Within r2SCAN+rVV10, polar orthorhombic (Pca21) HfO2 with Sc on 3.12% of the cation sites and Nb on 3.12% of the cation sites (stress-free, one Hf30ScNbO64 SQS, homogeneous ferroelectric reversal along the tetragonal-mediated path) is found to have a volume per cation site (at the transition state) of 33.13 Å³ and a calculated band gap (at the transition state) of 3.81 eV.
layered hexagonal (held flat) Al0.75Sc0.25N with La on 2.08% of the cation sites (stress-free, one quasi-random Al35Sc12LaN48 cell) was studied in r2SCAN+rVV10, where its volume per cation site equals 21.66 Å³ and its c/a ratio equals 1.256.
Within r2SCAN+rVV10, tetragonal (P42/nmc) Hf0.5Zr0.5O2 with Mg on 3.12% of the cation sites, compensating vacancies on 1.56% of the O sites and uncompensated vacancies on 3.12% of the O sites (stress-free, one quasi-random Zr16Hf15MgO61 cell) (remark: the tetragonal cell is distorted, and is tetragonal only on average) is found to have a volume per cation site of 33.18 Å³.
Zr-doped zinc-blende AlN (18.8% of cation sites) with 6.25% compensating cation vacancies (σ = 0, single SQS configuration, Al36Zr9N48) was studied in r2SCAN+rVV10, where its volume per cation site equals 22.36 Å³.
Within r2SCAN+rVV10, polar orthorhombic (Pca21) ZrO2 with Y on 6.25% of the cation sites and compensating vacancies on 1.56% of the O sites ((111) film at +1% biaxial strain, one quasi-random Zr30Y2O63 cell) is found to have a volume per cation site of 34.64 Å³, a mean polar displacement of the anions from their fluorite sites of 0.257 Å and a mean in-plane stress (positive if tensile) of 3.3 GPa.
polar orthorhombic (Pca21) HfO2 with Al on 3.12% of the cation sites, Gd on 3.12% of the cation sites and compensating vacancies on 1.56% of the O sites (stress-free, one quasi-random Hf30AlGdO63 cell, lowest unconstrained path found for polarization reversal in 32 formula units) was studied in r2SCAN+rVV10 (remark: 4f levels left out), where its volume per cation site (at the transition state) equals 33.47 Å³ and its calculated band gap (at the transition state) equals 4.67 eV.
ZrO2 (polar orthorhombic Pca2₁) doped with Sc on 6.25% of the cation sublattice and charge-balanced by vacancies on 1.56% of O sites ((001) film, +3% biaxial strain, one Zr30Sc2O63 SQS, lowest-barrier unconstrained switching path found, 32 f.u.) was studied in r2SCAN+rVV10, where its volume per cation site (at the transition state) equals 35.51 Å³ and its calculated band gap (at the transition state) equals 3.95 eV.
Within r2SCAN+rVV10, La-doped wurtzite Al0.75Sc0.25N with La on 12.5% of cation sites (σ = 0, single SQS configuration, Al30Sc12La6N48) is found to have a volume per cation site of 24.67 Å³, a c/a ratio of 1.539 and a mean internal parameter u of 0.3941.
Within r2SCAN+rVV10, calcium- and tantalum-codoped wurtzite GaN, with 25% and 12.5% of cation sites occupied, respectively (zero pressure, single Ga30Ca12Ta6N48 SQS realization, uniform (no nucleation or domain walls) switching through the layered hexagonal structure) is found to have a volume per cation site (at the transition state) of 25.04 Å³, a c/a ratio (at the transition state) of 1.298 and a calculated band gap (at the transition state) of 1.58 eV.
wurtzite Al0.67Sc0.33N with Ga on 16.7% of the cation sites ((0001) film at +2% biaxial strain, one quasi-random Al24Sc16Ga8N48 cell, lowest unconstrained path found for polarization reversal in 48 formula units) was studied in r2SCAN+rVV10, where its volume per cation site (at the transition state) equals 23.63 Å³, its c/a ratio (at the transition state) equals 1.471 and its calculated band gap (at the transition state) equals 2.89 eV.
Within r2SCAN+rVV10, Hf0.5Zr0.5O2 (polar orthorhombic Pca2₁) doped with Gd on 6.25% of the cation sublattice and charge-balanced by vacancies on 1.56% of O sites (film orientation (111), -1% biaxial strain, Hf15Zr15Gd2O63 simulation cell, one quasi-random structure) is found to have a volume per cation site of 33.59 Å³, a mean polar displacement of the anions from their fluorite sites of 0.278 Å and a mean in-plane stress (positive if tensile) of -3.6 GPa.
antipolar Hf0.75Zr0.25O2, orthorhombic, SG 61 (Pbca) (σ = 0, single SQS configuration, Hf24Zr8O64) was studied in r2SCAN+rVV10, where its volume per cation site equals 33.06 Å³.